Calculated properties

We ran PBEsol + Landauer transport on the Zn-decorated Σ13 [001](510) symmetrical tilt boundary in fcc copper (Cu-site substitution, solute areal density 1.02 nm⁻²) (remark: the same calculation in r2SCAN missed its lab check on pure metals' clean boundaries; may not be converged) and found that its change in specific resistance relative to the clean grain boundary is -0.005 fΩ m², its RA product is 0.106 fΩ m², its average probability of electron reflection is 10.7 % and its areal Landauer conductance is 1.011 ×10¹⁵ S/m².

We ran LAK with a full core hole on r²SCAN geometries on an O atom (neighbours In at 2.08 Å (which has 6 O), In at 2.16 Å (6 O), In at 2.18 Å (6 O)) in amorphous oxide with a metal composition of In:Ga:Zn = 2:3:1 (no defects, quench #1, broadening = 1 eV, energy calibrated to expt. ZnO peak) (remark: not checked against measurements; a learned potential made the glass) and found that its σ<sub>peak</sub> (O K-edge absorption, 1st of 2 peaks) is 0.98 Mb and its O K-edge absorption cross section at the 2nd of 2 peaks is 0.74 Mb.